Simulation summary

crystal, case, method, remark, Be 1s XPS chemical shift vs. Be on the In site (q = -1) [eV]
indium phosphide (InP), "beryllium on the indium site neighboring tin on the indium site, charge 0, atom: Be with 4 P at 2.23 to 2.30 Å, part of the defect", PBEsol ΔSCF on r2SCAN geometries, "such values missed their lab check, which had only other elements; one k-point can split like atoms by about 0.3 eV", 0.30